Crystal, Case, Theory, Remark, "Electron trapping cross-section at 300 K, direct multiphonon mechanism, trap charge 0 before capture [cm²]"
C-type scandium oxide, "Al on the Sc site, Sc site, CN = 6 (O), d_avg = 2.12 Å, M = 0 μB (q = 0), 1 μB (q = -1)", DD-r²SCAN + one-dimensional multiphonon theory with HSE06 coupling, "from an extrapolated curve; such values missed their lab check badly, and real capture can be far faster", 2e-17